DFT results

Q: What does the study of a defect (r2SCAN+rVV10, against HSE06's band edges) give for As on Si's site in orthorhombic SiSe2 (Ibam)?
A: The defect formation enthalpy at mid-gap EF under the growth conditions most favourable to the defect is 0.99 eV.

Q: What does the study of a defect (r2SCAN+rVV10, against HSE06's band edges) give for cadmium-site silver (Ag_Cd) in cadmium beryllium telluride (CdBe4Te5) (I-4m2, no. 119)?
A: The defect formation enthalpy at mid-gap EF under the growth conditions most favourable to the defect is -0.53 eV and the defect formation energy at mid-gap on the lowest-energy site under the most favorable growth conditions is -0.53 eV.

Task: estimate the the study of a defect (r2SCAN, against HSE06's band edges) result for the antimony interstitial (Sb_i) in scandium gallium nitride (ScGa7N8) (Cm, no. 8).
Answer: defect formation enthalpy at mid-gap EF under the growth conditions most favourable to the defect 8.85 eV and ΔEf of the interstitial (EF at mid-gap, μ of the pure element) 8.66 eV

Q: What does the study of a defect (r2SCAN, against HSE06's band edges) give for interstitial Mg in AgGeSiP3 (Cm)?
A: The defect formation enthalpy at mid-gap EF under the growth conditions most favourable to the defect is 2.94 eV and the ΔEf of the interstitial (EF at mid-gap, μ of the pure element) is 1.20 eV.

Task: estimate the the study of a defect (r2SCAN+rVV10, against HSE06's band edges) result for magnesium-site silver (Ag_Mg) in magnesium zinc telluride (MgZnTe2) (P-4m2, no. 115).
Answer: defect formation enthalpy at mid-gap EF under the growth conditions most favourable to the defect 0.13 eV

Q: What does the study of a defect (r2SCAN, against HSE06's band edges) give for tellurium-site tin (Sn_Te) in V2Te2O9 (Fdd2, no. 43)?
A: The defect formation enthalpy at mid-gap EF under the growth conditions most favourable to the defect is 2.25 eV.

Task: estimate the the study of a defect (r2SCAN, against HSE06's band edges) result for the aluminum interstitial (Al_i) in Cd2Ge2AsP3 (C2, no. 5).
Answer: defect formation enthalpy at mid-gap EF under the growth conditions most favourable to the defect 3.49 eV and ΔEf of the interstitial (EF at mid-gap, μ of the pure element) 2.27 eV

Q: What does the study of a defect (r2SCAN, against HSE06's band edges) give for the sulfur vacancy (V_S) in magnesium cadmium sulfide (MgCd2S3) (Cmc21, no. 36)?
A: The defect formation enthalpy at mid-gap EF under the growth conditions most favourable to the defect is 1.47 eV.